strontium calcium fluoride SrCaF4 (No. 123), -1% biaxial strain in the (001) plane / r²SCAN (remark: doubtful) / orientationally averaged effective hole mass (harmonic average) 2.332 m_e
O1 Pb2 Po1 (No. 129) / PBEsol / orientationally averaged effective hole mass (harmonic average) 0.178 m_e
cadmium lead selenide Cd5Pb2Se7 (No. 160) / AM05 (remark: doubtful) / orientationally averaged effective hole mass (harmonic average) 1.586 m_e
Ca1 O8 S2 Sr1 (No. 148) / r²SCAN / orientationally averaged effective hole mass (harmonic average) 2.828 m_e
Al2 In3 P3 Sb2 (No. 44), -0.5% uniaxial strain along [100] / PBEsol / orientationally averaged effective hole mass (harmonic average) 0.139 m_e / strain energy 0.178 meV atom⁻¹ / uniaxial stress (+ tensile, − compressive) -0.417 GPa
magnesium beryllium manganese telluride MgBeMn2Te4 (No. 8), +4.5% uniaxial strain along [010] / HSE06 / orientationally averaged effective hole mass (harmonic average) 0.523 m_e / maximum local spin moment 4.498 Bohr magnetons
Ta2O5 (Pbam) / r²SCAN (remark: doubtful) / orientationally averaged effective hole mass (harmonic average) 4.668 m_e
scandium indium aluminum nitride ScInAl2N4 (No. 123) / r²SCAN (remark: doubtful) / orientationally averaged effective hole mass (harmonic average) 0.568 m_e